First-principles data

Within r²SCAN+rVV10 shifted to the HSE06 gap, triclinic C$_{20}$H$_{20}$Br$_4$I$_2$N$_4$ in P$\bar{1}$ is found to have a refractive index at long wavelengths of 1.91, an electronic permittivity of 3.64, a refractive index at 589 nm of 1.97, a birefringence at long wavelengths of 0.391, a birefringence at 589 nm of 0.457 and a Abbe number of 19.
Within r2SCAN, cubic Ga$_4$SnBi in F$\bar{4}$3m is found to have a states at Fermi level with spin-orbit coupling of 0.46 per eV per atom.
Nb4AuGaC2 in P-6m2 was studied in r2SCAN, where its nearest neighbours (Nb–C) equals 2.17 Å, its nearest neighbours (Nb–Ga) equals 2.83 Å and its nearest neighbours (Nb–Au) equals 2.90 Å.
Within r²SCAN+U shifted to the HSE06 gap, monoclinic BaWF$_6$ in C2/m is found to have a computed onset above band gap of 3.38 eV, an onset of direct absorption at 10 per μm of 6.73 eV, a direct absorption at 589 nm of 0.00 per μm and an efficiency of an ideal solar cell 0.5 μm thick by direct absorption of 2.3 %.
orthorhombic Ca$_3$AlSb$_3$ in Cmce was studied in r²SCAN+rVV10 shifted to the HSE06 gap, where its computed onset above band gap equals 0.60 eV, its onset of direct absorption at 10 per μm equals 1.99 eV, its direct absorption at 589 nm equals 13 per μm and its efficiency of an ideal solar cell 0.5 μm thick by direct absorption equals 18.9 %.
orthorhombic Mn$_3$CAs in Cmcm was studied in r2SCAN, where its elastic constant (C11) equals 170 GPa, its elastic constant (C12) equals 66.6 GPa, its elastic constant (C13) equals 69.2 GPa, its elastic constant (C22) equals 128 GPa, its elastic constant (C23) equals 46.1 GPa and its elastic constant (C33) equals 215 GPa.
Within r²SCAN+rVV10, triclinic C$_6$H$_6$N$_4$O$_8$ in P$\bar{1}$ is found to have an elastic constant (C44) of 14.5 GPa, an elastic constant (C55) of 8.8 GPa, an elastic constant (C66) of 13.5 GPa, an elastic constant (C14) of 2.3 GPa, an elastic constant (C15) of 2.5 GPa and an elastic constant (C16) of 3.8 GPa.
Hf2Co2In in Immm was studied in r2SCAN, where its mean Bader basin volume (Hf) equals 15.1 Å³, its mean Bader basin volume (Co) equals 17.1 Å³ and its mean Bader basin volume (In) equals 20.1 Å³.
tetragonal K$_3$OBr in P4/mbm was studied in r²SCAN+rVV10 shifted to the HSE06 gap, where its refractive index at 589 nm (across c) equals 1.73 and its refractive index at 589 nm (along c) equals 1.72.
rhombohedral Ca$_4$GeSi in R$\bar{3}$m was studied in r2SCAN, where its hole mass (in the ab plane) equals 2.4 m_e and its hole mass (along c) equals 3.0 m_e.
Within r2SCAN, tetragonal Mg$_2$Ru$_2$P in P4/mbm is found to have a bulk modulus of 143 GPa.
orthorhombic LaRu in Pnma was studied in r2SCAN, where its interband ε2 (3 eV) equals 19 and its interband ε2 (5 eV) equals 7.3.
monoclinic C$_{13}$H$_9$ClF$_5$N in Pc was studied in r²SCAN+rVV10, where its mean electron mass equals 1.90 electron masses.
rhombohedral Y$_2$Co$_{15}$Ni$_2$ in R$\bar{3}$m was studied in r2SCAN, where its states at the Fermi level equals 0.85 per eV per atom.
Within r2SCAN, monoclinic W$_2$MoAl$_4$Ge$_2$ in C2 is found to have a resistivity times mean free path along worst axis of 47.4 ×10⁻¹⁶ Ω m².
Within r2SCAN, orthorhombic Hf$_3$Rh$_5$ in Cmmm is found to have a states at Fermi level with spin-orbit coupling of 0.42 per eV per atom and a cohesive energy with spin-orbit coupling of 6.48 eV/atom.
Within r2SCAN, rhombohedral Mg$_2$In$_3$VS$_8$ in R$\bar{3}$m is found to have a nearest neighbours (Mg–S) of 2.44 Å, a nearest neighbours (V–S) of 2.49 Å and a nearest neighbours (In–S) of 2.59 Å.
Within r2SCAN, cubic NiPdCuGa in F$\bar{4}$3m is found to have an interband ε2 (3 eV) of 8.3 and an interband ε2 (5 eV) of 5.7.
Within r²SCAN+rVV10, tetragonal NaLi$_2$TlI$_4$ in I$\bar{4}$2m is found to have an electron mass (in the ab plane) of 1.2 m_e and an electron mass (along c) of 0.63 m_e.
Within r2SCAN, monoclinic Ba$_6$MgAg$_3$ in P2$_1$/m is found to have a volume of 45.3 Å³ per atom.
Within r2SCAN, hexagonal Sr$_2$Rh$_{12}$As$_7$ in P$\bar{6}$ is found to have a computed band gap of 0.00 eV.
tetragonal Y$_2$CrPt$_3$Ge$_4$ in P$\bar{4}$m2 was studied in r2SCAN, where its net moment equals 0.00 μB per atom.
C16H16BrF3O2 in P21 was studied in HSE06, where its computed band gap equals 4.08 eV.
Within r2SCAN, Cu14ZnSi in Amm2 is found to have a mean Bader charge (Cu) of -0.02 e, a mean Bader charge (Zn) of 0.24 e and a mean Bader charge (Si) of -0.01 e.
rhombohedral Bi$_2$InTe$_4$ in R$\bar{3}$m was studied in r²SCAN+rVV10, where its states at Fermi level with spin-orbit coupling equals 0.60 per eV per atom.
Within r2SCAN, orthorhombic ZrCu$_7$Ga$_5$ in Imm2 is found to have a resistivity times mean free path along worst axis of 18.7 ×10⁻¹⁶ Ω m².
Within r²SCAN+rVV10 shifted to the HSE06 gap, orthorhombic BaBeCl$_4$ in Pnna is found to have a refractive index at 589 nm (along a) of 1.74, a refractive index at 589 nm (along b) of 1.73 and a refractive index at 589 nm (along c) of 1.72.
orthorhombic FePt$_2$Zn in Pmmm was studied in r2SCAN, where its energy of formation equals -0.47 eV per atom.
Within r²SCAN shifted to the HSE06 gap, monoclinic La(SeO$_3$)F in P2$_1$/c is found to have a refractive index at 589 nm (at 18° from a) of 1.82, a refractive index at 589 nm (along b) of 1.86 and a refractive index at 589 nm (at 11° from c) of 1.89.
Y2Ru3RhSi4 in P-4m2 was studied in r2SCAN (remark: metallic, and in good metals electrons carry most of the heat), where its bulk over shear modulus equals 1.74, its longitudinal sound speed equals 6.37 km/s, its transverse sound speed equals 3.64 km/s, its mean sound speed equals 4.04 km/s, its Debye temperature equals 473 K and its minimum lattice thermal conductivity equals 1.2 W/(m K).
Within r²SCAN+rVV10, Cs2PuO2Br4 in C2/m is found to have a volume of 31.9 Å³ per atom.
Within r²SCAN+rVV10, orthorhombic NaLiY$_2$Cl$_8$ in Cmmm is found to have a quadrupole coupling size (Li) of 0.087 MHz, a highest NQR line (Li) of 0.044 MHz, a field gradient Vzz (Y) of -6.38 ×10²¹ V/m² and a field gradient's asymmetry (Y) of 0.69.